Simulation summary

According to transition-state theory on r2SCAN+rVV10, the reaction C2H5* → H* + C2H4(g) (β-hydride elimination; the group's β H atom goes to a surface Ge atom that is two bonds from its site) at the two atoms of one dimer (Ge-C2H5 and Ge-H) on otherwise clean Ge(001)-(2×1) surface (2.56 nm² cell) (remark: not checked against measurements; the products lie above the transition state) has a log10 of the rate constant of crossing the barrier in s⁻¹ (300 °C) of -1.6, a log10 of the rate constant of crossing the barrier in s⁻¹ (400 °C) of 0.7 and a log10 of the rate constant of crossing the barrier in s⁻¹ (500 °C) of 2.3.
According to GGA-PBEsol, the band of the rock of SiH3 bonded to Ge (4 modes per cell) at the reacting site after the step Si2H6(g) → SiH3* + SiH3* (at neighbouring atoms of two dimers in one row (bare Ge and bare Ge)) on Si(001)-(2×1) slab with the remaining surface sites passivated by hydrogen (2.4 nm² cell) (remark: not checked against measurements; the product may have lower forms; rough, from few k-points) has an infrared intensity (per cell, summed over both in-plane directions) of 19 km/mol.
At the ωB97M-V/SMD//B3LYP-D4 level, the first intermediate in the aqueous cleavage of the Si-O bond of SiF3-OGe(OH)3 (a cluster model of SiGe's oxide) by HF (3 further explicit waters, etchant at 1 mol/L, associative path; at this point: adduct) shows a Si-O Wiberg bond order (bond to the leaving group) of 0.69, an intrinsic atomic orbital charge on the central Si of 2.05 e and an intrinsic atomic orbital charge on the leaving O of -0.98 e.
At the ωB97M-V/SMD//B3LYP-D4 with 12 explicit outer waters level, the aqueous equilibrium [MoO3(OH)]⁻ + Cl⁻ + H⁺ ⇌ [MoO3Cl]⁻ + H2O (remark: not checked against measurements, and ωB97M-V/SMD's mean absolute error on binding constants is 1.8 log units) shows a log10 of the equilibrium constant at 25 °C of -3.9 and a standard Gibbs energy of reaction at 25 °C of 22.2 kJ/mol.
At the HSE06-D3(BJ)//r2SCAN+rVV10 level, the reaction C4H12NOSi* + H2 → C4H13NOSi + H* at a full inhibitor layer of bis(dimethylamino)dimethylsilane (bound by SiMe2(NMe2)2 + H* → SiC4H12N* + C2H7N; 2.3 per nm²) on m-ZrO2(-111) hydroxylated with 4.5 bridging OH nm⁻² (1.33 nm² cell) (remark: r2SCAN+rVV10 missed its lab check on layers' densities and losses; a higher saddle may lie on the way) shows an activation barrier (from the adsorbed state) of 1.78 eV and a transition-state energy (relative to the separated reactants) of 1.65 eV.
At the rev-vdW-DF2 level, CH3O* → HCHO* + H* on Rh(111) (remark: this method missed its lab check) shows an activation barrier from the adsorbed reactant of 0.58 eV.
According to HSE06 ΔSCF on r2SCAN+rVV10 geometries, a surface Si atom (bonded to 3 O, and to C of the adsorbate; 3.5 Å below the adsorbate-free surface's top heavy atom) beside reacted AlMe2(OiPr) (split into C4H10AlO (on O) and CH3 (on Si)) on OH-terminated amorphous SiO2 (4.1 OH nm⁻²) (coverage 0.69 per nm²) (remark: its lab check passed, but had no case like this; one small patch, and a learned potential made the glass; the surface is metastable, as it has a lower form; other products may be lower) has a core-level Si 2p3/2 binding energy (from the vacuum level of the adsorbate-free surface, calibrated to one measured line) of 108.24 eV and a core-level Si 2p3/2 binding-energy shift (relative to the substrate's own line) of -0.67 eV.
According to RPBE, platinum(100) has a work function of 5.51 eV.
According to HSE, the Sc_In defect in bixbyite In2O3 (on the 24d site with 6 O neighbours at a mean 2.19 Å) (remark: this charge state isn't settled) has a distance from the Sc atom to its nearest neighbour, O (charge +2) of 2.07 Å and a displacement of the Sc atom from the lattice site (charge +2) of 0.22 Å.
At the r²SCAN level, an In atom (bonded to 5 O; 3.41 Å from the defect) at interstitial H (charge +1; as a hydroxyl; nearest metals In at 2.6 Å, In at 2.6 Å, In at 2.8 Å, Ga at 3.3 Å and In at 3.3 Å) in glassy InGaZnO4 (remark: not checked against measurements; a learned potential made the glass; without the cell's charged background, about 0.2 eV higher per unit of positive charge; with the core hole its sign may differ) shows an initial-state In 1s binding-energy shift (relative to its element's mean in the defect-free film) of 0.20 eV and an initial-state In 1s binding-energy shift (relative to the same atom without the defect) of 0.10 eV.
At the r²SCAN level, Pca2₁ HfO2 with Zr on 50% of cation sites, the dopants filling neighbouring cation planes one after another along a (stress-free, Hf16Zr16O64 cell) (remark: not checked against measurements) shows a Hill bulk modulus of 214 GPa and a Hill shear modulus of 113 GPa.
At the transition-state theory on r2SCAN+rVV10 level, HfCl4 adsorbed on a full inhibitor layer of 3-hexyne (bound by hexyne → C6H9* + ½ H2; 3.4 per nm²) on bare W(110) (1.48 nm² cell, gas at 10 Pa) (remark: not checked against measurements; with estimated vibrations) shows a log10 of the equilibrium fractional coverage by the intact molecule, ignoring reactions (250 °C) of -8.8.
According to r2SCAN-D4//ωB97X-D3(BJ), the gas-phase ion-pair formation e⁻ + Ir(O)H → IrO⁺ + H⁻ + e⁻ (remark: not checked against measurements) has a thermochemical threshold energy at 0 K of 11.80 eV.
At the B2GP-PLYP-D3(BJ)//ωB97X-D3(BJ) level, the gas-phase dissociative ionization e⁻ + NEt2 → CH3CHNCH2CH3 + H⁺ + 2 e⁻ (parent molecule: diethylaminyl radical) (remark: not checked against measurements) shows a thermochemical threshold energy at 0 K of 14.77 eV.
According to PBE0-D3(BJ)//ωB97X-D3(BJ), gaseous AsH2(NEtMe) (name: (ethylmethylamino)arsine) (remark: not checked against measurements; the ion is at best metastable) has an adiabatic ionization energy of 7.49 eV, an adiabatic electron affinity of -0.56 eV and an anion vertical detachment energy of 0.82 eV.
At the RPBE + dilute-defect thermodynamics level, interstitial Al in Cu3Al (Pmmn) (in an open site, not as a dumbbell, lowest such form found, with the a axis shorter than b) (remark: not checked against measurements) shows an effective (Arrhenius) formation energy at 300 °C (stoichiometric crystal) of 3.28 eV, an effective (Arrhenius) formation energy at 300 °C (0.2 at.% excess Al) of 3.09 eV and an effective (Arrhenius) formation energy at 300 °C (0.2 at.% excess Cu) of 3.47 eV.